Calculated properties

Within r2SCAN, Cl substituting for Co at the Σ9 (221)[1-10] symmetric tilt grain boundary in fluorite CoSi2 (0.79 solute atoms per nm²) (remark: not checked against measurements; the solute's site lies off the boundary plane) is found to have a segregation energy from the same sort of site in bulk CoSi2 (negative if bound) (most stable site) of 0.02 eV.